compound & symmetry & case & method & result \\
\hline
orthorhombic FeCoPtPd & Pmmm, orthorhombic & - & LDA & density of states within about 0.2 eV of the Fermi energy 0.803 states/eV per atom; Fermi velocity averaged over the Fermi surface 3.345 10⁵ m/s; degree of spin polarisation around E_F -51.39 %; largest local spin magnetic moment μ_spin 2.879 μ_B; magnetocrystalline anisotropy energy E_MCA (positive favors an easy axis) 0.399 meV/atom; volumetric magnetocrystalline anisotropy K_mc (positive for easy axis, negative for easy plane) 4.903 MJ/m³ \\
tetragonal Ti2MnIr2PdMg2 & P-4m2, tetragonal & - & PBEsol & density of states within about 0.2 eV of the Fermi energy 0.616 states/eV per atom; degree of spin polarisation around E_F -57.89 %; largest local spin magnetic moment μ_spin 1.502 μ_B \\
orthorhombic InAl2B2BiSb4 & Imm2, orthorhombic & +2.25% shear strain between [001] and [100] & MS-PBEl & density of states within about 0.2 eV of the Fermi energy 0.075 states/eV per atom \\
Sc2Rh4GaAl & P4/mmm & - & rSCAN & density of states within about 0.2 eV of the Fermi energy 0.122 states/eV per atom \\
tetragonal Ti5Se4 & I4/m, tetragonal & - & r2SCAN & density of states within about 0.2 eV of the Fermi energy 0.722 states/eV per atom \\
MnP-type palladium monosilicide & - & at 1.5 GPa & optPBE-vdW & density of states within about 0.2 eV of the Fermi energy 0.256 states/eV per atom \\
tetragonal LaAuGa6 & P4/mmm, tetragonal & -1.5% biaxial strain in the (001) plane & r2SCAN & density of states within about 0.2 eV of the Fermi energy 0.260 states/eV per atom; strain energy per atom 3.876 meV/atom; mean in-plane stress (negative in compression) -1.912 GPa \\
tetragonal ScPt3Ge & P4mm, tetragonal & - & r2SCAN & density of states within about 0.2 eV of the Fermi energy 0.360 states/eV per atom; Voigt–Reuss–Hill shear modulus 47.57 GPa; Young's modulus (Voigt–Reuss–Hill average) 128.0 GPa; elastic stiffness constant C11 204.1 GPa; elastic stiffness constant C12 114.6 GPa; elastic stiffness constant C13 95.37 GPa \\